Simulation summary

1. SiGe3C4 [Cm], Sb substituting for Si, 16.7% Sb: GFN1-xTB (tight binding) (remark: doubtful) calculated widest gap near the Fermi level 1.418 eV
2. PtNi₆ [R3̄, no. 148]: GGA-PBEsol volume 11.1 Å³/atom